Computed values

We ran DFT (PBEsol) on cubic aluminum indium nitride Al$_{3}$InN$_{4}$ [Pm$\bar{3}$m, no. 221] and found that its mixing enthalpy with respect to Fm$\bar{3}$m AlN and Fm$\bar{3}$m InN is 245.9 meV atom⁻¹.
When AlIn3N4 [Pm-3m] is calculated with DFT (PBEsol) (remark: doubtful: it includes the strain energy of another functional's geometry), the mixing enthalpy with respect to Fm$\bar{3}$m AlN and Fm$\bar{3}$m InN is 182.9 meV atom⁻¹.